Calculated properties

cubic Cd$_4$As$_2$I$_3$ (Pa$\bar{3}$, No. 205) / vdW-DF2 / length of lattice vector a: 13.704 Å [observed: a = 12.993 Å (single crystal, X-ray diffraction)]
monoclinic indium niobate (P2/c, No. 13) / PBE+D3 / effective isotropic shear modulus μ: 61.9 GPa / isotropic Young's modulus: 165 GPa / isotropic Poisson ratio ν: 0.335 / elastic stiffness c11: 245 GPa / elastic stiffness c12: 139 GPa / elastic stiffness c13: 140 GPa